Within HSE06, dolomite-type CaSn(BO₃)₂ is found to have a theoretical minimum vertical gap between the valence and conduction bands of 6.29 eV, a density of 4.16 g/cm³ and an energy above the convex hull of competing phases of -13 meV/atom. Measurements on CaSn(BO3)2 (R-3) find a density of 4.2 g/cm³ (nordenskioldine, dolomite type, measured specific gravity).
LiTaO2 in P63/mmc was studied in r2SCANh, where its theoretical minimum vertical gap between the valence and conduction bands equals 2.69 eV, its theoretical electronic band gap Eg with SOC included equals 2.46 eV, its density equals 9.69 g/cm³ and its energy above the convex hull of competing phases equals -34 meV/atom.